crystal  symmetry  case  method  remark  result
triclinic AsSe3S2F  P1  -  DFT-LDA  doubtful: it includes the strain energy of another functional's geometry  E_mix (ref. AsS5F and AsSe5F, both P1) 15.42 meV per atom
cubic Mn7Pd  Im-3m  -  r²SCAN  -  volume per atom 16 Å³ per atom
tetragonal Rb4SSe  P4/mmm  -  GGA-PBEsol  -  shear modulus (VRH average) 7.53 GPa; E_Hill 19.62 GPa; C11 26.14 GPa; C12 13.04 GPa; C13 10.33 GPa
tetragonal Cs2TeCl4I2  I4/mmm  P = 4.5 GPa  CAM-B3LYP  -  theoretical smallest direct gap 4.604 eV
WCoPt  Imm2  +1% uniaxial strain along [010]  HSE  -  DOS within ~0.2 eV of EF 0.453 states/eV per atom; mean carrier speed at the Fermi energy 6.695 10⁵ m/s; elastic strain energy 1.054 meV per atom; stress along the uniaxial loading direction (positive for tension) 2.565 GPa
W2Mo2Si7Ge  I4mm  at 4.5 GPa  r2SCAN+SOC  -  theoretical VBM–CBM gap 0.0 eV
orthorhombic BaSrRh4Ge2As2  Amm2  -  revTPSS  doubtful: it includes the strain energy of another functional's geometry  E_mix (ref. BaRh2GeAs and SrRh2GeAs, both I4mm) 11.84 meV per atom
cubic MgTlInZnF6  F-43m  -  HSE  -  volume per atom 14 Å³ per atom
BaCaAg2Zn2  P-3m1  -  PET-MAD-S 1.6 (machine-learned potential)  -  C44 14.66 GPa; ν_VRH 0.338; aggregate compressional wave velocity VP 3.239 km/s; transverse sound velocity vt of the polycrystalline aggregate 1.602 km/s; ΘD (elastic) 182.2 K
MgNi2Al  P4/mmm  +2.25% uniaxial strain along [110], other dimensions held  WC  -  theoretical VBM–CBM gap 0.0 eV
rhombohedral MgCdO2  R-3m  biaxially strained by +0.8% in the (0001) plane  HSE  -  theoretical smallest direct gap 3.358 eV
trigonal LaYO3  P-3m1  P = 7.5 GPa  r²SCAN  -  volume per atom 14 Å³ per atom
tetragonal Ta2Cu  I4/mcm  -  EAM (force field)  -  softest optical mode frequency at q = 0 (negative if unstable) 58.18 1/cm
tetragonal ZrNi2Si2  I4/mmm  under biaxial strain of -2.25% in the (110) plane, other dimensions fixed  PET-OMat-S (machine-learned potential)  -  elastic strain energy 18.12 meV per atom; avg. in-plane stress (+ = tension) -9.923 GPa
tetragonal LaPtAs  I41md  -  SevenNet-0 (machine-learned potential)  -  formation energy per atom -1.3 eV/atom
tetragonal YPt2Zn  I4/mmm  -  RPA@r2SCAN  -  formation energy per atom -0.9 eV/atom
monoclinic K2LuInO4  P2/m  -  r²SCAN  -  εs 12
monoclinic Sc3In2GaN6  P2/m  -  r²SCAN  -  bulk modulus B0 202 GPa
trigonal WZrS2Se2  P3m1  under biaxial strain of +1.6% in the (0001) plane, other dimensions fixed  HSE  -  DOS within ~0.2 eV of EF 0.217 states/eV per atom
hexagonal FeS  P63/mmc  -  PET-OMat-S (machine-learned potential)  -  maximum zone-centre vibrational frequency of the computational cell 334.8 1/cm
rhombohedral CsBrCl2  R-3m  -  vdW-DF2  -  softest optical mode frequency at q = 0 (negative if unstable) 65.10 1/cm
tetragonal Be4SeTe3  P-4m2  -  r²SCAN  -  average electron effective mass 0.37 mₑ
orthorhombic Ta3NbRh4In2  Amm2  biaxially strained by +1.6% in the (010) plane  PET-OMAD-S (machine-learned potential)  without LO-TO splitting  ω_max(Γ) 225 1/cm
orthorhombic NbCoPd  Imm2  -  GGA-PBEsol  -  bulk modulus B0 213 GPa
hexagonal Ti2AgCuGa2  P-6m2  P = 12 GPa  GGA-PBEsol  -  softest optical mode frequency at q = 0 (negative if unstable) 82.01 1/cm
orthorhombic Na2BrCl  Cmmm  -  HSE06+BSE  -  binding energy of the first direct exciton 1.294 eV; photon energy of the first optically allowed exciton resonance 4.371 eV; index of refraction n at a wavelength of 589 nm accounting for electron-hole attraction 1.678
hexagonal TaSnSe2  P-6m2  [1-100] axis strained by -2.25%, remaining dimensions unchanged  v2-sregTM  -  DOS within ~0.2 eV of EF 0.392 states/eV per atom; mean carrier speed at the Fermi energy 5.288 10⁵ m/s
tetragonal Pb4CoCuAg2N2  I4/mmm  -  r²SCAN  -  softest optical mode frequency at q = 0 (negative if unstable) -32.56 1/cm
rhombohedral CsNbCl6  R-3m  -  SCAN+rVV10  -  average electron effective mass 1.04 mₑ
Ca2Au2AsP  P3m1  -  optB88-vdW  without LO-TO splitting  ω_max(Γ) 230 1/cm
monoclinic ScAl2In3Se6  Cm  -  GGA-PBEsol  -  volume per atom 23 Å³ per atom
tetragonal InBiV2O8  I-4m2  -  DFT-LDA  -  direction-averaged optical dielectric constant 5.616; static refractive index n(0) averaged over directions 2.370; Δn (ne − no) 0.248